Calculated properties

crystal, space group, case, theory, remark, result
gas-phase ion-pair formation e⁻ + MgH(iPr) → MgH⁻ + iPr⁺ + e⁻, -, -, PBE0-D3(BJ)//ωB97X-D3(BJ), not checked against measurements, thermochemical threshold at 0 K 8.56 eV
beta-Si3N4, #176, "Hg atom occupying a Si lattice site (Hg_Si), μ_tot(q = -3) = 1 μB, μ_tot(q = -4) = 0 μB", DD-r²SCAN + one-dimensional multiphonon theory with HSE06 coupling, "it has rearranged away from the named sites; one charge is never the lowest (negative U); an unsure charge correction; other routes probably dominate; the repulsion is overstated; such values missed their lab check badly, and real capture can be far faster", σ_n(T = 300 K) for direct multiphonon capture of an electron at a defect of charge -3 1.8e-24 cm²
amorphous ternary oxide containing indium and gallium in a mole ratio of 1 to 2, -, "O atom (neighbours Ga at 1.84 Å (which has 4 O), Ga at 1.86 Å (5 O), In at 2.40 Å (6 O); 2.36 Å from the defect) at interstitial H (charge -1; as H on metal; nearest metals Ga at 1.5 Å, Ga at 2.2 Å, Ga at 2.8 Å, Ga at 3.1 Å and Ga at 3.7 Å)", r²SCAN, "not checked against measurements; a learned potential made the glass; usually not the lowest form at this charge; includes a lasting rearrangement of the glass; without the cell's charged background, about 0.2 eV higher per unit of positive charge; with the core hole its sign may differ", initial-state O 1s core-level shift (CLS) from the mean O binding energy in the defect-free film -0.47 eV; change in the atom's initial-state O 1s binding energy on introducing the defect -0.74 eV
amorphous Al2O3 with 7.2 OH per nm², -, "reaction MoCl5 → MoCl4* + Cl* at a full inhibitor layer of hexanethiol (bound by HexSH + OH* → C6H13S* + H2O; 4.5 per nm²), 1.11 nm² cell, gas at 10 Pa", transition-state theory on optB88-vdW//r²SCAN+rVV10, "not checked against measurements; a higher saddle may lie on the way; a surface atom is drawn up, over an unknown barrier; an unconfirmed saddle; one patch of a glass that a learned potential made; the slab has a lower form; with estimated vibrations", log10 of the rate constant from the adsorbed state in s⁻¹ at 400 °C -3.2
gaseous Hf(NMe2)3(OH), -, -, PBE0-D3(BJ), -, d_Hf-N (central atom-ligand bond) 2.029 Å; d_Hf-O (central atom-ligand bond) 1.945 Å; intrinsic atomic orbital (IAO) charge of the central Hf atom 1.44 e; q(Hf) of the central atom from Bader analysis 2.51 e
zinc selenide (ZnSe), #216, "Li replacing Zn at the coherent twin interface with (111) twin plane, twinned by rotation, not reflection, net charge -1", PBEsol on r²SCAN geometries, not checked against measurements, "dopant segregation energy at the site closest to the fault plane, taken from the side of the polar fault with the lower dopant energy, negative values meaning segregation is favored -0.004 eV"
α-AlF3(01-12) plus one AlF3 unit, -, "ligand transfer F* + GaCl3 → Cl* + GaFCl2, which hands Cl to the added Al atom (originally bonded to 5 F), simulation cell with a 1.92 nm² cross-section parallel to the surface", transition-state theory on RPBE//r²SCAN+rVV10, r2SCAN+rVV10 missed its lab check on barriers; a higher saddle may lie on the way; a lower path may exist; the barrier may be largely the molecule's release from another site; the products lie above the transition state; this method's largest rise lies between other states, "log10 r (r in s⁻¹ per free site) from the gas phase at 1 Torr, 350 °C -4.8; log10 of the surface reaction rate constant in s⁻¹ at 150 °C, from the adsorbed state 1.1; log10 of the surface reaction rate constant in s⁻¹ at 250 °C, from the adsorbed state 3.5; log10 of the surface reaction rate constant in s⁻¹ at 350 °C, from the adsorbed state 5.1"
CCHCHCC adsorbed on Mo/N-terminated β-Mo2N(001), -, -, rev-vdW-DF2, -, minimum adsorbate–surface C–Mo distance 2.13 Å; maximum C-C bond length within the adsorbate 1.44 Å; C–H bond distance in the adsorbate 1.10 Å
an O vacancy near the interface of amorphous SiO2 on amorphous InGaZnO4 (model 2), -, "2.9 Å into the amorphous SiO2 from interface 1, at a site bonded to 2 Si", r²SCAN, one site in one model; includes a wider rearrangement of the stack; the carrier is trapped on other atoms nearby; not converged with the cell's size; the same calculation in HSE06 missed its lab check, (+2/0) charge transition level above the a-InGaZnO4 VBM 1.29 eV
gas-phase reaction VI3 → VI2 + I, -, -, CCSD(T)//PBE0-D3(BJ), the program warned about an electronic state, bond dissociation enthalpy at 298 K 206.5 kJ mol⁻¹
Ge in place of one Si atom 2.5 Å below the Si-terminated tetragonal WSi2(112) surface, -, -, RPBE on rescaled rev-vdW-DF2 geometries, the same calculation in rev-vdW-DF2 missed its lab check on pure metals, formation energy of substitutional Ge on the Si site (referenced to the elemental solids) 0.87 eV; ΔE_seg (this site minus the equivalent site at 4.4 Å depth) 0.13 eV
dissociative attachment process e + ZrCl3 → Cl + ZrCl2⁻ in the gas phase, -, -, ωB97M-V//ωB97X-D3(BJ), not checked against measurements, thermochemical threshold at 0 K 3.72 eV
model 2 of the SiO2/Si3N4 interface, -, N atom (bonded to 2 Si at 1.66 to 1.68 Å with an angle of 88°; 0.0 Å from the defect's centre; 1.3 Å into the amorphous Si3N4 from the interface) at an N dangling bond (backed by two Si) (charge -1; 1.3 Å into the amorphous Si3N4 from the interface) in a stack, HSE06 ΔSCF, atoms' shifts narrowly missed their lab check; one small model of the interface, "ΔBE (N 1s, same atom, with defect minus without) -2.81 eV"
polar Pca2_1 Hf0.5Zr0.5O2(001) slab between the (110) faces of two tungsten electrodes shorted together, -, "8 cation planes thick, ordered alloy, bcc W strained to fit the film, abrupt single-domain model, polarization counted from cubic fluorite, with 1 O added for each outermost cation at its top interface, polarized toward the top interface, planes counted from the interface that the polarization points away from", r²SCAN+rVV10, not checked against measurements, average cation Bader charge in cation layer 1 2.43 e; average cation Bader charge in cation layer 2 2.67 e; average cation Bader charge in cation layer 3 2.67 e; average cation Bader charge in cation layer 4 2.67 e; average cation Bader charge in cation layer 5 2.67 e; average cation Bader charge in cation layer 6 2.67 e
SiH2 on 2×1-reconstructed Si0.5Ge0.5(100) with both atoms of each dimer capped by one H, -, "coverage 0.82 per nm², reacted: its Si on 1 Ge and 1 Si, inserted into a surface bond, and in the surface 1 Ge-Si bond opened", r²SCAN+rVV10, one random arrangement of the alloy, adsorption energy contribution from nonlocal vdW correlation -0.16 eV
isolated system of one neutral beryllium atom and one neutral magnesium atom, -, "lowest electronic state found, interaction energy divided by the bare nuclear Coulomb repulsion", scalar-relativistic r²SCAN, not checked against measurements, screening function at r = 0.25 Å 0.283; screening function at r = 0.3 Å 0.243; screening function at r = 0.35 Å 0.210; screening function at r = 0.4 Å 0.178; screening function at r = 0.45 Å 0.150; screening function at r = 0.5 Å 0.126
HfO2 on Ga-terminated GaAs(001), -, O atom (bonded to 2 Ga at 1.85 to 1.86 Å and 1 Hf at 2.12 Å; 0.1 Å into the GaAs from the interface) in a stack, PBEsol ΔSCF on HSE06 geometries, atoms' shifts narrowly missed their lab check; one small model of the interface; includes this model's interface dipole, "O 1s binding energy shift relative to the average inside the amorphous HfO2 -0.15 eV; O 1s binding-energy shift in the initial-state approximation, referenced to the mean line inside the amorphous HfO2 layer 0.12 eV; ΔBE(O 1s) from final-state screening (vs. a-HfO2 interior average) -0.27 eV"
baddeleyite-type HfO2, -, "Sr atom occupying a Hf lattice site (Sr_Hf), spin magnetic moments of 2 and 1 μB in charge states +2 and +1, respectively, metastable in charge state +2", HISS, from an extrapolated curve; such values missed their lab check, "Franck–Condon relaxation energy in charge state +2 after a vertical transition from charge state +1 1.38 eV; Huang–Rhys factor for lattice relaxation after the charge-state change +1 → +2, evaluated in charge state +2 45"
"loss of one F atom from adsorbed Al(CH3)3F to the Mo(111) surface, leaving Al(CH3)3* and F*", -, -, optB88-vdW//rev-vdW-DF2, the same calculation in rev-vdW-DF2 missed its lab check; the saddle is mainly another motion than the bond's breaking, barrier height from the adsorbed reactant to the transition state 0.25 eV
Co/Si-terminated CoSi(100) slab with O substituted for one of its top-layer Si atoms, -, oxygen relaxes away from the ideal site, BEEF-vdW on rescaled rev-vdW-DF2 geometries, the same calculation in rev-vdW-DF2 missed its lab check on pure metals, ΔE_seg (this site minus the equivalent site at 4.4 Å depth) -1.98 eV
wurtzite AlN co-doped with Zn (8.33% of cation sites) and Si (8.33% of cation sites), -, "(0001) film, biaxial strain ε = 0%, one quasi-random cation arrangement in an Al40Zn4Si4N48 cell", r²SCAN+rVV10, -, "volume per cation site 20.77 Å³; c/a axial ratio 1.609; average internal structural parameter u 0.3806; average in-plane normal stress, (σ_1 + σ_2)/2, tension positive -0.1 GPa"
antipolar Pbca-ZrO2 with 9.38% of the host cations replaced by strontium and 4.69% of the oxygen sites left vacant to compensate, -, "no applied stress, one SQS realization with cell contents Zr29Sr3O61", LDA, not checked against measurements, "pseudocubic lattice parameter, shortest axis 5.021 Å; intermediate pseudocubic lattice parameter 5.119 Å; largest pseudocubic lattice parameter 5.241 Å"
SiC, #216, "V_C at the C core of the Lomer edge dislocation, Burgers vector 1/2⟨110⟩, line along ⟨110⟩, glide plane (001), core structure: 5/7 ring, one defect per 12.3 Å of line", HSE06 on r²SCAN geometries, not checked against measurements; the crystal between the cell's cores is strongly sheared, most stable charge state at the dislocation core with the Fermi level at mid-gap 2 e; most stable charge state in the bulk with the Fermi level at mid-gap 2 e; (+2/+1) transition level above the bulk valence band maximum for the defect at the dislocation core 1.45 eV; (+1/0) transition level above the bulk valence band maximum for the defect at the dislocation core 1.56 eV; (0/-1) transition level above the bulk valence band maximum for the defect at the dislocation core 2.07 eV; (+2/+1) transition level above the bulk valence band maximum for the defect in bulk material 1.75 eV
indium gallium zinc oxide (InGaZnO4), #10, "O self-interstitial (O_i), Ga and Zn ordered in rows, charge +1, spin 1/2, about Cs symmetry, nucleus: Ga with 5 O at 1.87 to 2.04 Å, 2.04 Å from the atom with the most spin", PBEsol on HSE06 geometries, the state is in doubt, ⁶⁹Ga quadrupole coupling constant 3.69 MHz; ∫(ρ↑ − ρ↓) dV over the atom's Voronoi cell -0.001 electrons